DFT results

At the LDA level, AuPd₂Y₂(100) surface (P4/mbm) (7.4 Å film) (remark: doubtful) shows a DOS within ~0.2 eV of E_F of 0.526 states/eV per atom.
According to HSE06, a neutral native Zn interstitial in HgSTe₄Zn₄ (Cm) (30-atom cell, from the pure elements) (remark: doubtful: it includes the strain energy of another functional's geometry) has an energy of formation of 1.7 eV.
According to OFR2, MgRhZr (Pnma) has a DOS within ~0.4 eV of E_F of 0.621 states/eV per atom.
At the HSE06 level, RbLi2BiCl6 (R-3) shows a calculated electronic band gap of 4.8 eV.
According to HSE06, a (100)-oriented film of PtZn₃ (about 8 Å thick) (remark: doubtful) has a vacuum work function of 4.4 eV.
At the PBEsol level, a neutral Sc interstitial in MgSc2MoO6 (R3) (40-atom cell) shows a calculated E_LUMO − E_HOMO of 0.000 eV.
At the SG4 level, Ca6La3AlGa2N3 (C2/m) (remark: doubtful: it includes the strain energy of another functional's geometry) shows a ΔE_mix vs. P4/mmm Ca₂LaAlN and P4/mmm Ca₂LaGaN of 0.387 meV atom⁻¹.
At the PBEsol level, Al₂RhTa(110) surface (P4/mmm) (16.5 Å film) shows a calculated electronic band gap of 0.0 eV.
At the r²SCAN level, Pt2AuCu5 (I4/mmm) shows a lattice parameter a of 5.468 angstrom, a unit-cell parameter c of 7.140 angstrom, a ρ_calc of 14.08 g/cm3, a nearest-neighbor distance averaged over all atoms of 2.631 angstrom and a mean separation ⟨d⟩ between copper and its 12 closest neighbors of 2.665 angstrom.
At the SevenNet-0 (machine-learned potential) level, MgS₂SeTeZn₃ (Pm) shows a bulk modulus B_0 of 53 GPa.
At the PBEsol level, silver aluminium oxide (I4̄2d) shows a bulk modulus B_0 of 127 GPa.
According to r²SCAN, In2GaAlAs4 (R3m) has a lattice parameter a of 4.163 angstrom and a unit-cell parameter c of 40.98 angstrom.